Simulation summary

Formula & Space group & Theory & Result \\
\hline
monoclinic CeCoGa & C2/m & PBEsol & ΔH$_{f}$ -0.57 eV atom⁻¹ \\
hexagonal Ca$_{2}$HfO$_{3}$ & P6$_{3}$/mmc & r²SCAN & magnetic moment 0.00 μ_B/atom \\
In4SnSe2S6 & Cm & r2SCAN+rVV10 & magnetic moment 0.00 μ_B/atom \\
rhombohedral CaCd$_{3}$Sb$_{4}$O$_{14}$ & R$\bar{3}$m & r2SCAN+rVV10 & shear modulus μ 97 GPa; E-modulus 247 GPa \\